{"formula": "Ru (10-15) GB with V_Ru (tight site)", "xc": "LDA (SIESTA, on a learned potential's structure, single-ζ)", "grain boundary specific resistivity [fΩ m²]": 0.6864}